Calculated properties

PtMgTe (#216), neutral magnesium on the platinum site (MgPt), pure-element reservoirs, 24-atom supercell; LAK (remark: doubtful: it includes the strain energy of another functional's geometry); formation energy E_f 3.24 eV
IrWNbO9 (#143), neutral interstitial oxygen (O_i), pure-element reservoirs, 36-atom supercell; HSE (remark: doubtful: it includes the strain energy of another functional's geometry); formation energy E_f 0.82 eV
ThSi2 (P6/mmm), neutral Si vacancy, 24-atom cell, Si-rich; TM (remark: doubtful: it includes the strain energy of another functional's geometry); formation energy E_f 0.83 eV
SrCa2Ga2 (P4/mbm), neutral Ga vacancy, 30-atom cell, from the pure elements; PET-MAD-S 1.6 (machine-learned potential); formation energy E_f 1.21 eV